{"compound": "Co10Ge3Si7", "space_group": "P21", "method": "r²SCAN", "theoretical density [g/cm3]": 7.60, "formation energy with respect to competing phases [meV/atom]": 38, "DOS at the Fermi level [per eV per atom]": 0.17}
{"compound": "hexagonal Na3Zn2AuO3", "space_group": "No. 189", "method": "r2SCAN+rVV10", "theoretical density [g/cm3]": 4.50, "formation energy with respect to competing phases [meV/atom]": 556, "energy of cohesion [eV per atom]": 2.91}
{"compound": "Mg4HgAl2Se8", "space_group": "P2", "method": "r²SCAN", "theoretical density [g/cm3]": 4.15, "formation energy with respect to competing phases [meV/atom]": 29, "energy of cohesion [eV per atom]": 3.46}
{"compound": "VMoO5", "space_group": "C2/m", "method": "r2SCAN+U", "theoretical density [g/cm3]": 4.09, "formation energy with respect to competing phases [meV/atom]": 38}
{"compound": "half-Heusler TiPtGe", "space_group": "No. 216", "method": "r²SCAN", "theoretical density [g/cm3]": 9.97, "formation energy with respect to competing phases [meV/atom]": -232, "energy of cohesion [eV per atom]": 5.72}
{"compound": "ZnInPS", "space_group": "R3m", "method": "r2SCAN+rVV10", "theoretical density [g/cm3]": 4.45, "formation energy with respect to competing phases [meV/atom]": 69, "energy of cohesion [eV per atom]": 3.33}
{"compound": "orthorhombic CaZn2WN4", "space_group": "No. 61", "method": "r²SCAN", "theoretical density [g/cm3]": 6.29, "formation energy with respect to competing phases [meV/atom]": 36, "energy of cohesion [eV per atom]": 4.69}
{"compound": "orthorhombic Sr2ZnO3", "space_group": "No. 71", "method": "r²SCAN", "theoretical density [g/cm3]": 5.35, "formation energy with respect to competing phases [meV/atom]": 90, "energy of cohesion [eV per atom]": 4.71}
{"compound": "monoclinic Ru2NbO6", "space_group": "No. 12", "method": "r²SCAN", "theoretical density [g/cm3]": 6.57, "energy of cohesion [eV per atom]": 5.79, "DOS at the Fermi level [per eV per atom]": 0.283}
{"compound": "tetragonal TiTc2", "space_group": "No. 139", "method": "r²SCAN", "theoretical density [g/cm3]": 9.23, "formation energy with respect to competing phases [meV/atom]": 18, "energy of cohesion [eV per atom]": 6.14, "DOS at the Fermi level [per eV per atom]": 0.60}
{"compound": "TaOI2", "space_group": "C2/m", "method": "rev-vdW-DF2", "theoretical density [g/cm3]": 6.93, "formation energy with respect to competing phases [meV/atom]": -16}
{"compound": "tetragonal Fe7Be6Al", "space_group": "No. 123", "method": "r²SCAN", "theoretical density [g/cm3]": 5.59, "formation energy with respect to competing phases [meV/atom]": 105, "energy of cohesion [eV per atom]": 4.32, "DOS at the Fermi level [per eV per atom]": 0.37}
{"compound": "TiV9O25", "space_group": "P-1", "method": "r2SCAN+U", "theoretical density [g/cm3]": 3.43, "formation energy with respect to competing phases [meV/atom]": 50}
{"compound": "Ge2O3", "space_group": "R-3", "method": "r²SCAN", "theoretical density [g/cm3]": 4.62, "formation energy with respect to competing phases [meV/atom]": 80, "energy of cohesion [eV per atom]": 4.81}
{"compound": "tetragonal FeCo4", "space_group": "No. 87", "method": "r²SCAN", "theoretical density [g/cm3]": 8.70, "formation energy with respect to competing phases [meV/atom]": 7, "energy of cohesion [eV per atom]": 4.80, "DOS at the Fermi level [per eV per atom]": 0.73}
{"compound": "orthorhombic Mg10Cd4SnTe16", "space_group": "No. 28", "method": "r2SCAN+rVV10", "theoretical density [g/cm3]": 4.48, "formation energy with respect to competing phases [meV/atom]": 20, "energy of cohesion [eV per atom]": 2.96}